When Co₂GdBaO₅ (No. 123) is calculated with r²SCAN+U, the interband ε2 (0.5 eV) is 2.3, the interband ε2 (0.75 eV) is 2.0, the interband ε2 (1 eV) is 0.81, the interband ε2 (1.25 eV) is 0.72, the interband ε2 (1.5 eV) is 0.84 and the interband ε2 (2 eV) is 0.97.
When AgAcTeSe (No. 166) is calculated with r²SCAN+rVV10, the band centre from the valence band top (filled shells, Te 5s) is -10.66 eV, the electrons per atom (filled shells, Te 5p) is 4.7, the band centre from the valence band top (filled shells, Te 5p) is -2.19 eV, the electrons per atom (filled shells, Se 4p) is 4.5 and the band centre from the valence band top (filled shells, Se 4p) is -1.94 eV.
We ran r2SCAN on InNb₂Ta (No. 123) and found that its mean Bader basin volume (Ta) is 19.1 Å³, its mean Bader basin volume (Nb) is 17.5 Å³ and its mean Bader basin volume (In) is 20.4 Å³.
When Fe3B7O13Cl (R3c) is calculated with r²SCAN+U shifted to the HSE06 gap, the refractive index at 589 nm (across c) is 1.77 and the refractive index at 589 nm (along c) is 1.74. When it is measured, the refractive index is 1.755 (congolite, at 589 nm, in the basal plane) and the refractive index is 1.731 (congolite, at 589 nm, along c).
When V2Pd8Zn (C2/m) is calculated with r2SCAN, the resistivity times mean free path along worst axis is 25.1 ×10⁻¹⁶ Ω m².
When Sc3Pd2CuIn3 (P-62m) is calculated with r2SCAN, the colour CIELAB (L*) is 80, the colour CIELAB (a*) is 0.00, the colour CIELAB (b*) is 11 and the colour CIELAB (C*) is 11.
When Zn₄MgSc₂Ca (No. 166) is calculated with r2SCAN, the permittivity at 633 nm (ε1) is -1.0 and the permittivity at 633 nm (ε2) is 15.
When AlTaNi₂ (No. 194) is calculated with r2SCAN, the field gradient Vzz (Ni) is 0.12 ×10²¹ V/m², the field gradient's asymmetry (Ni) is 0.00, the quadrupole coupling size (Ni) is 0.470 MHz, the highest NQR line (Ni) is 0.235 MHz, the field gradient Vzz (Ta) is -27.1 ×10²¹ V/m² and the field gradient's asymmetry (Ta) is 0.00.